Pt3PdGeSi3 (Pm, monoclinic), -2.4% [010] uniaxial strain | DFT (PBEsol) | density of states within about 0.2 eV of the Fermi level: 0.244 states/eV per atom | energy relative to the unstrained cell: 3.548 meV/atom | uniaxial stress, positive in tension: -3.135 GPa
Fe5Co2 (Fmmm, orthorhombic), (001) plane strained biaxially by -2.4% | DFT (PBE) | density of states within about 0.2 eV of the Fermi level: 0.859 states/eV per atom | spin polarisation near the Fermi level: -8.39 % | largest spin moment on one atom: 2.578 μB | energy relative to the unstrained cell: 15.71 meV/atom | mean in-plane stress, positive in tension: -9.651 GPa
Li2NbOsO6 (R3, rhombohedral), (0001) plane strained biaxially by +2.4% | DFT-LDA | density of states within about 0.2 eV of the Fermi level: 0.553 states/eV per atom | energy relative to the unstrained cell: 6.609 meV/atom | mean in-plane stress, positive in tension: 4.621 GPa
HfNb4N5 (Immm, orthorhombic), at 15 gigapascals | DFT (PBEsol) | density of states within about 0.2 eV of the Fermi level: 0.331 states/eV per atom
Mg3Sn (Pm-3m, cubic) | rSCAN | density of states within about 0.2 eV of the Fermi level: 0.373 states/eV per atom | mean Fermi velocity: 9.823 10⁵ m/s
CsCl-type MgPd | DFT (PBE) | density of states within about 0.2 eV of the Fermi level: 0.426 states/eV per atom
ZrMoN2 (P-3m1, trigonal), -1% [1-100] uniaxial strain | DFT (PBE) | density of states within about 0.2 eV of the Fermi level: 0.327 states/eV per atom | mean Fermi velocity: 3.491 10⁵ m/s | energy relative to the unstrained cell: 1.197 meV/atom | uniaxial stress, positive in tension: -3.763 GPa
MoTiN2 (P4/mmm, tetragonal), at 2.5 gigapascals | DFT (PBE) | density of states within about 0.2 eV of the Fermi level: 0.570 states/eV per atom